We ran SevenNet-0+D3(BJ) (machine-learned potential) on BeTe4Zn3 in P-43m and found that its volume is 27 A^3/atom.

When InGa7Sb8 in F-43m is calculated with r2SCAN, the average lattice thermal conductivity at 300 K is 21.09 W m-1 K-1 and the κl,avg (300 K, no isotope scattering) is 21.38 W m-1 K-1. Experiment gives Ga0.875In0.125Sb (alloy, F-43m) a thermal conductivity of 0.08 W/(cm K) (polycrystal, 300 K).

We ran BEEF-vdW on Ag3GaLa in Cm and found that its formation energy is -0.3 eV/atom.

We ran PET-OMat-S (machine-learned potential) on Al5N2P2Sb in R3m (remark: without LO-TO splitting) and found that its maximum zone-center phonon frequency (no LO-TO splitting) is 693 cm-1.

We ran HSE06 on AgGa2NaS4 in I-4 and found that its calculated Eg^dir is 2.927 eV.

We ran PBEsol on AgInLaZn in F-43m and found that its DOS within ~0.2 eV of EF is 0.410 states/eV per atom, its average band velocity magnitude at EF is 7.548 10⁵ m/s, its modulus of rigidity (Hill average) is 27.34 GPa, its VRH Young's modulus is 72.82 GPa, its elastic stiffness coefficient c11 is 105.2 GPa and its elastic stiffness coefficient c12 is 55.80 GPa.

We ran SevenNet-l3i5 (machine-learned potential) on CrPt3 in Pm-3m (fixed CrAu3 cell) (remark: without LO-TO splitting) and found that its maximum zone-center phonon frequency (no LO-TO splitting) is 127 cm-1.

We ran HSE06 on GaSnV4 in P4/mmm (fixed V4GaGe cell) and found that its lowest optical phonon frequency at Γ (imaginary shown as negative) is 132.8 cm-1.

When Al5As4Sb in Imm2 (fixed Ga5As4Sb cell) is calculated with v2-sregTM, the calculated Eg^dir is 1.039 eV.

We ran DD-RSH-CAM+SOC on Ba3CaSe4 in Cmmm and found that its calculated band gap is 3.2 eV.

When Ru2Cu3 in I4/mmm is calculated with MACE-MPA-0 (machine-learned potential), the formation energy is 0.3 eV/atom.

When Ge2Si3Sn5 in R3m (at a pressure of 3 GPa) is calculated with OFR2, the volume is 26 A^3/atom.

When GeIn2S in I-42d is calculated with BEEF-vdW, the formation energy is -0.2 eV/atom.

We ran r2SCAN on CrMn2Ta2V in C2/m (remark: doubtful) and found that its volume is 14 A^3/atom.

We ran LDA on Rb2FeRuO6 in R3m and found that its DOS within ~0.4 eV of EF is 0.318 states/eV per atom, its spin polarisation in the vicinity of the Fermi level is -10.01 % and its largest local magnetic moment (spin contribution) is 1.063 Bohr magnetons.

We ran HSE06 on KPRb2 in Fm-3m and found that its calculated Eg^dir is 1.372 eV and its harmonic average of the effective mass of holes over crystal directions is 1.164 m₀.